crystal & symmetry & functional & result \\
\hline
Sc$_8$AsP$_3$Te$_3$ & R-3m & r2SCAN & formation enthalpy -1.4 eV per atom \\
GaZr$_5$S$_8$ & C2/m & r2SCAN & Ga 4s PDOS at E$_F$ (states/eV/Ga atom) 0.019; Ga 4p PDOS at E$_F$ (states/eV/Ga atom) 0.52; Zr 4d PDOS at E$_F$ (states/eV/Zr atom) 1.17; S 3p PDOS at E$_F$ (states/eV/S atom) 0.11 \\